With DFT (PBEsol), we obtain for hcp Y in P63/mmc (at 2 GPa) a K_0 of 47 GPa. Experimentally, Y (P63/mmc) at ambient pressure has a bulk modulus of 41.2 GPa (298 K).